formula & symmetry & case & method & remark & result \\
\hline
monoclinic Ba1 Ga2 Pt2 & P2$_1$/c, monoclinic & r²SCAN geometry, b < c < a setting & LAK + Boltzmann transport with a constant mean free path & the same calculation in r2SCAN missed its lab check; so anisotropic that a polycrystal's value can lie far from the mean & Hall carrier density at 295 K from the absolute value of the average Hall coefficient 1.09 ×10²² cm⁻³; 295 K Hall mobility per nm of MFP 1.77 cm²/Vs \\
bare Mo(110) surface & - & reaction Mo(NtBu)2(NMe2)2 → Mo(NtBu)2(NMe2)* + NMe2* (Mo(NtBu)2(NMe2)2 = bis(tert-butylimido)bis(dimethylamido)molybdenum) at a full inhibitor layer of butanal (bound by butanal → C4H7O* + ½ H2; 5.9 per nm²), 1.54 nm² surface unit cell, gas-phase pressure of 10 Pa & transition-state theory on rev-vdW-DF2//r²SCAN+rVV10 & not checked against measurements; a structure isn't fully relaxed; from a constrained structure, not a true saddle; the final products' energy is unknown; with estimated vibrations & log10(r$_{net}$ / s⁻¹) per site at 150 °C, competing reactions neglected -63.1; log10(r$_{net}$ / s⁻¹) per site at 250 °C, competing reactions neglected -52.4; log10(r$_{net}$ / s⁻¹) per site at 350 °C, competing reactions neglected -45.2 \\